rutile VO₂, (001) biaxial strain, ε = -2.4% by rev-vdW-DF2 → density of states within about 0.2 eV of the Fermi energy 0.557 states/eV per atom, spin polarization near EF 96.65 %, highest spin magnetic moment among all atomic sites 1.025 μB